SCAN predicts that Sc5YN6 (P4/mmm) has a computed smallest direct gap of 0.355 eV.